Simulation summary

alpha-quartz germanium oxide [P3121, No. 152], missing Ge atom neighboring substitutional Hf on the Ge site (v(Ge)–Hf(Ge)) | hybrid DFT (HSE06) (remark: Hf_Ge–v_Ge(-2) can rearrange into a lower defect) | M_tot (q = -2) 0 μ_B
melilite-type Na2LiBe2F7, (1 0 0) facet, F-terminated, with Na beneath | DFT (r2SCAN) | filled surface-state level above Ev 0.94 eV | half the trace of the surface stress tensor (tensile positive) 0.4 N/m
Hf4TiN5 [I4/m, No. 87], (3 1 0) facet, Hf4TiN5-terminated, with Hf4TiN5 beneath | DFT (r2SCAN) | half the trace of the surface stress tensor (tensile positive) 4.5 N/m
La3CuSnS7 [P63], (11-20) surface, ending in La over La and 2 S, from the bulk band edges | DFT (r2SCAN) | ionization potential (IP) 4.17 eV
BaP4Te2 [Pnma], interstitial H | DD-RSH-CAM (remark: further charges may be stable) | (+/-) CTL above the VBM 1.00 eV | (+/-) CTL below the CBM 0.72 eV
Ba4Ta2O9 [P63/m, No. 176], substitutional La on the Ba site (La(Ba)), Wyckoff site 2b, x = 0, y = 0, z = 0 | r2SCAN with HSE06 band edges (remark: further charges may be stable) | zero-phonon energy for hole capture at a centre of charge 0 4.79 eV | dFC (hole capture, initial charge state 0) 1.10 eV | average phonon energy ⟨ħω⟩ for hole trapping at a defect of charge 0 64 meV | S (Huang–Rhys, lower bound) for h⁺ capture at q = 0 17.1 | classical barrier ΔEb for non-radiative hole capture in the 0 charge state 3.10 eV | peak photon energy emitted if hole capture by the 0 charge state is radiative 3.69 eV
AgCu2PS4 [Pmn21, No. 31], (1 2 0) facet, CuS-terminated, with Ag, S and 2 S beneath, from the bulk band edges | DFT (r2SCAN) | ionization potential (IP) 5.16 eV
HfTi2Pd4Sb4 [I-42m], (101) surface, ending in Pd over TiSb | DFT (r2SCAN) | vacuum work function 4.14 eV
NiB4O7 [Cmcm], (100) surface, ending in O over B, from the bulk band edges | r2SCAN+U | electron affinity 6.19 eV
alpha-ZnP2 [P43212], interstitial H, in the growth that favours it most | r2SCAN with HSE06 band edges | formation energy at the VBM for charge state +1 0.54 eV | formation energy at the VBM for charge state 0 2.44 eV | formation energy at the VBM for charge state -1 3.52 eV
ZnIn2Se4 [I-4], (001) surface, ending in half a plane of In over 2 Se, from the bulk band edges | r2SCAN+rVV10 | ionization potential (IP) 5.80 eV
wurtzite beryllia, H interstitial neighboring substitutional Li on the Be site (H(i)–Li(Be)) | PBE0 | (+/0) CTL above the VBM 0.51 eV | (0/2-) CTL above the VBM 6.70 eV
BaTi2O5 (BT2) [Pnma, No. 62], substitutional Cl on the O site (Cl(O)), direct coordinates 0.1 0.25 0.92, Wyckoff symbol 4c | r2SCAN with HSE06 band edges (remark: further charges may be stable) | zero-phonon energy for hole capture at a centre of charge 0 3.94 eV | dFC (hole capture, initial charge state 0) 0.77 eV | average phonon energy ⟨ħω⟩ for hole trapping at a defect of charge 0 82 meV | S (Huang–Rhys, lower bound) for h⁺ capture at q = 0 9.5 | classical barrier ΔEb for non-radiative hole capture in the 0 charge state 3.23 eV | peak photon energy emitted if hole capture by the 0 charge state is radiative 3.16 eV
Li8N2Se [I41md, No. 109], substitutional S on the N site (S(N)), growth conditions most conducive to defect formation | r2SCAN with HSE06 band edges | formation energy at the VBM for charge state +1 -0.73 eV | formation energy at the VBM for charge state 0 2.26 eV
Nb5GaSb2 [I4/mcm, No. 140], (1 0 1) facet, Nb-terminated, with Sb beneath | DFT (r2SCAN) | half the trace of the surface stress tensor (tensile positive) 1.8 N/m
BaxCa1−xMoO4 (x = 0.35) [I41/a, No. 88], randomly mixed alloy | DFT (r2SCAN) | formation energy -2.73 eV atom⁻¹
Cu2HgSiTe3Se [Cm, No. 8], substitutional Mg on the Cu site (Mg(Cu)) | hybrid DFT (HSE06) | (+/0) CTL above the VBM 0.70 eV | (+/0) CTL below the CBM 0.00 eV
Zn8TeSe7 [F-43m, No. 216], substitutional F on the Te site (F(Te)) | hybrid DFT (HSE06) | (+/-) CTL above the VBM 1.90 eV | (+/-) CTL below the CBM 0.23 eV
Ba3Hf2S7 [Cmmm, No. 65] | r2SCAN+rVV10 | nearest-neighbour Hf–S distance 2.44 Å | nearest-neighbour Ba–S distance 3.27 Å
HfZrO4 (hafnium zirconate) [Pc, No. 7], substitutional Sr on the Hf site neighboring substitutional Ga on the Hf site (Sr(Hf)–Ga(Hf)), long-range-ordered alloy | hybrid DFT (HSE06) | metastable (2-/3-) CTL above the VBM 1.50 eV | metastable (2-/3-) CTL below the CBM 4.09 eV
La4O4Se2S [Amm2, No. 38], (0 1 0) facet, terminated by S (out of La4O4Se2S), with La4O4S (out of La4O4Se2S) and La4O4Se2S beneath, from the bulk band edges | DFT (r2SCAN) | ionization potential (IP) 4.98 eV
cinnabar (mercuric sulfide), substitutional Cl on the S site (Cl(S)) | hybrid DFT (HSE06) | (+/-) CTL above the VBM 1.87 eV | (+/-) CTL below the CBM 0.44 eV
ScCoB4 [Pbam, No. 55], neutral missing B atom (v(B)), 4h site at (0.11, 0.55, 0.5), B-rich conditions | DFT (r2SCAN) | formation energy 1.44 eV
CaPtP [Pmc21, No. 26], (0 0 1) facet, Ca-terminated, with P beneath | DFT (r2SCAN) | vacuum work function 3.17 eV
AgSn2(PO4)3 [R-3c], (01-12) surface, ending in half a plane of AgO2 over PO2 | DFT (r2SCAN) | outward shift δz of outer O atoms with respect to mid-slab 0.00 Å | outward shift δz of outer Ag atoms with respect to mid-slab -0.40 Å
corundum-type Mg4Ta2O9 [P-3c1, No. 165], interstitial O (O(i)) | r2SCAN with HSE06 band edges (remark: further charges may be stable) | (2+/+) CTL above the VBM 0.49 eV | (2+/+) CTL below the CBM 5.46 eV | (+/0) CTL above the VBM 1.07 eV | (+/0) CTL below the CBM 4.88 eV | (0/2-) CTL above the VBM 3.09 eV | (0/2-) CTL below the CBM 2.87 eV
ScGa(BO3)2 [R-3, No. 148], (01-12) facet, BO-terminated, with 2 O beneath, from the bulk band edges | DFT (r2SCAN) | electron affinity 3.45 eV
tetragonal rutile stannic oxide, H interstitial (H(i)), growth conditions most conducive to defect formation | r2SCAN with HSE06 band edges | formation energy ΔEf with the Fermi level at the center of the bandgap -0.46 eV
BaAl4Sb2O12 [I4/m, No. 87], (1 0 0) facet, terminated by a half-occupied layer of Ba, with 2 O beneath, from the bulk band edges | DFT (r2SCAN) | ionization potential (IP) 6.54 eV
triclinic niobium trisulphide | r2SCAN+rVV10 | NN S–S separation 2.01 Å | nearest-neighbour Nb–S distance 2.45 Å
rock-salt yttrium monophosphide [Fm-3m, No. 225], (1 1 1) facet, terminated by a half-occupied layer of Y, with P beneath | DFT (r2SCAN) | surface energy per unit area 2.03 J/m²
LaAuZn3 [Cmcm, No. 63], (0 0 1) facet, terminated by a half-occupied layer of Zn, with LaAuZn beneath | DFT (r2SCAN) | outward shift δz of outer Zn atoms with respect to mid-slab -0.28 Å